Calculated properties

| Crystal | Space group | Case | Functional | Remark | Result |
|---|---|---|---|---|---|
| In4Ga2P5As | No. 156 | ε_[1-100] = +4.5%, uniaxial | r²SCANh | - | calculated energy gap 0.7 eV |
| SrPb2SnTe3S | No. 6 | +2% strain along [100], no Poisson relaxation | HSE06 hybrid DFT | - | calculated minimum vertical band gap 1.356 eV; harmonic average of the effective mass of holes over crystal directions 0.165 m0; elastic strain energy 2.209 meV atom⁻¹; uniaxial stress (tension positive) 1.039 GPa |
| ErSc2Ga4 | No. 139 | - | DFT (PBEsol) | doubtful | N(E) within ~0.2 eV of EF 1.577 states/eV per atom; spin polarization near the Fermi level -54.94 % |
| MgBeZn4S6 | No. 8 | ε_[100] = -2%, uniaxial | DFT (PBEsol) | - | V/N 19 A^3/atom |
| In3ScO6 | No. 148 | +3.6% shear deformation between [11-20] and [0001] | DFT-LDA | - | calculated minimum vertical band gap 2.021 eV |
| V4Co5Bi5 | I-4 | on the lattice of V4Co5Sb5 | DFT (PBEsol) | - | average electron effective mass 1.06 m0 |
| CdMoF6 | No. 148 | +1.6% biaxial strain parallel to (0001) | r2SCAN meta-GGA | - | highest spin moment of any atom 1.282 μB |
| Nb2VNi | No. 40 | ε_[010] = +0.8%, uniaxial | HSEsol+SOC | - | N(E) within ~0.2 eV of EF 0.703 states/eV per atom |
| Cs2H2Te | No. 15 | +1% biaxial strain parallel to (010) | r²SCAN+rVV10 | - | calculated energy gap 3.0 eV |
| tantalum arsenide | No. 109 | +1.8% shear deformation between [110] and [001] | DFT-LDA | - | elastic strain energy 1.540 meV atom⁻¹; shear stress 1.617 GPa |
| ScPdLiAl | No. 216 | with the lattice vectors of ScNiLiAl | HSE06 hybrid DFT | - | compression modulus 138 GPa |
| PbGeSi4N8 | I-4 | +4.5% shear strain between [100] and [001] | GFN1-xTB (tight binding) | - | average electron effective mass 0.78 m0 |
| TiCuSi | No. 194 | - | optB86b-vdW | doubtful: it includes the strain energy of another functional's geometry | formation energy -0.5 eV/atom |
| CuAg | No. 51 | with the lattice vectors of AgAu | rSCAN | - | N(E) within ~0.2 eV of EF 0.324 states/eV per atom |
| C16H10ZnN4O2 | No. 2 | - | GAM | doubtful | harmonic average of the effective mass of holes over crystal directions 3.114 m0 |
| YSc2InN4 | No. 47 | - | PET-OMat-S (machine-learned potential) | without LO-TO splitting | ω_max(Γ) 589 cm⁻¹ |